crystal  space group  method  formation energy [eV/atom]  experiment
KNb(CN)$_{3}$  P$\bar{6}$m2, #187  r2SCAN meta-GGA  0.14  -
K3Li(NO3)4  R3  r2SCANh  -1.00  -
lanthanum yttrium sulfide  Cmcm, #63  r2SCAN meta-GGA  -2.48  -
silver chromium diselenide  Fd$\bar{3}$m, #227  DFT (PBE)  -0.28  -
Pt2SI2  I41/amd  rev-vdW-DF2  -0.19  -
antimony sulphoiodide  P2$_{1}$/m, #11  r2SCAN+D4  -0.35  SbSI (phase not stated): formation enthalpy = -25.4 kcal/mol, or -0.367 eV/atom (vapour pressure measurement)
LaPtGe  P-6m2  r2SCAN meta-GGA  -1.18  -
LiMgMn$_{2}$S$_{4}$  Imma, #74  r2SCAN meta-GGA  -1.25  -
Ni$_{5}$In$_{2}$Si$_{6}$O$_{20}$  P$\bar{1}$, #2  r2SCAN+U  -2.33  -
LaPt$_{2}$Sn$_{2}$  C2/m, #12  r2SCAN meta-GGA  -0.91  -
Ra$_{2}$FeRuO$_{6}$  P6$_{3}$mc, #186  r2SCAN+U  -2.19  -
FeCrCl4  P21212  r2SCAN+U+rVV10  -1.26  -
Li6ReO6  P-1  r2SCAN meta-GGA  -2.07  -
Cs$_{5}$AuAs$_{2}$  R$\bar{3}$m, #166  r2SCAN+rVV10  -0.57  -
MgTlBi  P$\bar{6}$2m, #189  r2SCAN+rVV10  -0.12  -
HBO2  Pna21  r2SCAN+rVV10  -2.02  HBO2 (phase not stated): formation enthalpy = -794.25 kJ/mol (298.15 K)
olivine dicobalt silicate  -  r2SCAN+U  -2.07  formation enthalpy = -353 kcal/mol (single crystal, 298 K)
NaHP$_{2}$O$_{6}$  Cc, #9  r2SCAN meta-GGA  -2.11  -
CaLaH$_{5}$  P4/mmm, #123  r2SCANh  -0.61  -
InTaO$_{3}$  R$\bar{3}$, #148  r2SCAN meta-GGA  -2.43  -
K$_{4}$Ac$_{7}$Cl$_{25}$  Pm, #6  HSEsol  -2.61  -
cesium potassium yttrium bromide (Cs2KYBr6)  Fm-3m, cubic  r2SCAN0  -2.20  -
Cs$_{2}$MnS$_{2}$  Ibam, #72  r2SCAN meta-GGA  -1.34  -
lithium zinc arsenide  P6$_{3}$mc, #186  r2SCAN+rVV10  -0.58  -
CdZnO$_{2}$  P3m1, #156  HSE06 hybrid DFT  -1.23  -
Ca2GaAs  Cmcm  r2SCAN meta-GGA  -0.88  -
PbRu2O6  P-31m  r2SCAN meta-GGA  -1.17  -
Sm$_{3}$TiSb$_{5}$  P6$_{3}$/mcm, #193  r2SCAN+rVV10  -1.07  -
lanthanum aluminum germanide  I4$_{1}$md, #109  r2SCAN meta-GGA  -0.80  -
Mn5Fe2S8  I-4m2  r2SCAN meta-GGA  -0.90  -
B2 thallium monochloride  -  HSE06+D3  -1.09  formation enthalpy = -48.6 kcal/mol, or -1.05 eV/atom (298 K)
RbRh$_{2}$O$_{4}$  P2/m, #10  r2SCAN meta-GGA  -1.13  -